Calculated properties

| Crystal | Case | Theory | Remark | Result |
|---|---|---|---|---|
| Ca(H3SiO4)(H2O)6⁺ (aq) | pentagonal bipyramidal, singlet, ligand bound by 1 O, protonated at O ×3; ligand, in any protonation state: silicate | ωB97M-V/SMD//B3LYP-D4 with no outer waters | - | HOMO energy -10.521 eV; LUMO energy (may be a diffuse state) 0.380 eV; continuum solvation energy -339.5 kJ/mol; dipole moment (about the center of mass) 14.65 D |
| free pair of neutral beryllium and osmium atoms | lowest electronic state found, relative to the separate atoms | scalar-relativistic r²SCAN | not checked against measurements; lacks spin-orbit coupling, which matters here | interaction energy (0.7 Å apart) 158.0 eV; interaction energy (0.8 Å apart) 94.05 eV; interaction energy (0.9 Å apart) 56.69 eV; interaction energy (1 Å apart) 34.85 eV; interaction energy (1.1 Å apart) 21.18 eV; interaction energy (1.2 Å apart) 12.84 eV |